aqueous-phase reaction H<sub>2</sub>O<sub>2</sub> + Si(OH)<sub>3</sub>(OS(O)<sub>2</sub>(OH)) → H<sub>2</sub>SO<sub>4</sub> + Si(OH)<sub>3</sub>(OOH), undissociated molecules at 1 mol/L in pure water, no explicit solvent | ωB97M-V/C-PCM//B3LYP-D4 (remark: checked against only a few measurements) | reaction Gibbs energy Δ<sub>r</sub>G at 25 °C: 8.5 kJ mol⁻¹
BN (F-43m), C on B's site next to O on N's site, charge +1, spin 1/2, about C3v symmetry, nucleus: N with 4 B at 1.54 to 1.56 Å, 3.72 Å from the atom with the most spin, mean of 3 alike | DD-PBE0 on HSE06 geometries | isotropic ¹⁴N hfcc: 4.17 MHz | ¹⁴N anisotropic hyperfine constant b (A∥ = a + 2b): 0.47 MHz | ¹⁴N nuclear quadrupole coupling constant: 0.10 MHz | spin density integrated over the atom's Voronoi cell: 0.007 electrons
MgSiO<sub>3</sub> in non-crystalline form, reaction Mg-O + NH3 → Mg-NH2 + H-O of one molecule with one Mg-O bond, at one 2.09 Å bond picked as typical, with the attacked Mg bonded to 5 O, and the leaving O to 1 Si and 3 Mg at angles of 91°, 95° and 104° to the bond, at the transition state | r2SCAN+rVV10 (remark: a learned potential made the glass; other bonds change too; a higher saddle may lie on the way) | net charge on the attacked Mg by Bader partitioning: 1.69 e | partial charge (Bader) on the leaving O: -1.59 e | atoms-in-molecules (AIM) net charge of the molecule's nitrogen: -1.47 e | Bader charge on the transferred H atom: 0.50 e
amorphous InGaO_x (In/Ga = 1/5), Ga atom (bonded to 4 O; 3.86 Å from the defect) at interstitial H (charge -1; as a hydroxyl; nearest metals Ga at 2.2 Å, Ga at 2.3 Å, In at 2.7 Å, Ga at 3.3 Å and Ga at 3.6 Å) | r²SCAN (remark: not checked against measurements; a learned potential made the glass; the structure isn't a minimum in HSE06; it may ionize in a larger cell; metals trap two of the electrons, and in HSE06 such forms are almost never as stable as charge +1; without the cell's charged background, about 0.2 eV higher per unit of positive charge; with the core hole its sign may differ) | ΔE<sub>B</sub>(Ga 1s, initial state) with respect to the pristine-film Ga average: 0.29 eV | initial-state Ga 1s core-level shift (CLS) from the same atom's binding energy in the pristine structure: -0.04 eV
bixbyite indium oxide, defect pair of an O-site vacancy and a substitutional Ti impurity at the In site (V<sub>O</sub>–Ti<sub>In</sub>), on the In site with 6 O neighbours at a mean 2.19 Å, net spin 1 μB at charge +2 and 0 μB at charge +1, in a metastable form at charge +1 | HSE (remark: a lower state was found; one charge is never the lowest (negative U); the pair isn't bound at some charges) | ε(2+/1+) − E<sub>v</sub>: 2.53 eV | E<sub>c</sub> − ε(2+/1+): 0.08 eV
antipolar orthorhombic (Pbca) Hf0.25Zr0.75O2 with Mg on 3.12% of the cation sites and compensating vacancies on 1.56% of the O sites, stress-free, one quasi-random Zr24Hf7MgO63 cell | r²SCAN (remark: not checked against measurements) | energy relative to the polar o-phase (Pca2_1): -8.6 meV per formula unit
iridium (Ir) (Fm-3m), freestanding (111) thin film (t = 3.11 nm), 14 atomic layers, with 7.8 F atoms/nm² adsorbed in an ordered layer on the top face, 300 K, current along [10-1] | r²SCAN (remark: not checked against measurements) | ballistic conductance per unit width: 59.9 G₀/nm | ballistic Landauer conductance per cross-sectional area G/A: 1.49 ×10¹⁵ S/m² | conductance per unit cross section relative to bulk in the ballistic limit: 0.744 | ratio of electrical conductivity to that of the bulk for a common constant relaxation time: 0.558 | fraction of the adsorbate-free film's ballistic conductance along the same lattice direction: 0.850
a-InGaZnO<sub>4</sub> (6.9 OH/nm²), band of the Ga-O stretch of O bonded to Ga and W (one mode per cell) at the reacting site after the step O-H* + WF6 → O-WF5* + HF, 1.2 nm² cell | rev-vdW-DF2 (remark: one small patch, and a learned potential made the glass; the product may have lower forms) | average bond length for the stretching mode: 1.916 Å
4H-silicon carbide, defect pair of a substitutional Ti impurity at the Si site and a substitutional Mg impurity at the Si site (Ti<sub>Si</sub>–Mg<sub>Si</sub>), on the quasi-cubic site of Si and the quasi-cubic site of Si, net spin 1 μB at charge -1 and 0 μB at charge -2 | HSE (remark: such values missed their lab check) | emission FWHM at 0 K for electron capture in charge state -1: 0.43 eV | 0 K emission peak width (FWHM) for capture of a VBM hole by the -2 charge state: 0.34 eV
gaseous WCl4(OiPr)2⁺, doublet, cation of: tetrachlorodiisopropoxotungsten | ωB97X-D3(BJ) (remark: the ion is at best metastable) | θ<sub>max</sub>(Cl–W–O): 94 deg | O–W–O angle: 166 deg
surface reaction WOCl<sub>4</sub>(a) → WOCl<sub>3</sub>(a) + Cl(a) on the Si termination of tetragonal WSi<sub>2</sub>(112) in the presence of 6.4 preadsorbed Cl atoms per nm², 1.24 nm² cell | r2SCAN+rVV10//rev-vdW-DF2 (remark: the same calculation in rev-vdW-DF2 missed its lab check on clean surfaces' barriers; the layer has a lower arrangement that the search missed; the surface itself rearranges; may include a further rebuilding of the surface; the clean surface was searched harder than the layer; only an estimate, as no saddle converged; it binds differently on the clean surface; the clean surface's value is doubtful) | transition-state energy relative to that on the clean surface, both referenced to the gas phase: 2.46 eV
bare W(110), C atom (bonded to H and 2 C, and to W of the surface; C-C 1.50 to 1.52 Å, C-surface W 2.24 Å; one of 2 alike) of intact adsorbed RuCp2, coverage 0.88 per nm² | PBEsol ΔSCF on r2SCAN+rVV10 geometries (remark: its lab check passed, but had no case like this; partly dissociated, with a bond stretched by over 18%) | C 1s binding energy (referenced to the Fermi level, calibrated to one measured line): 283.91 eV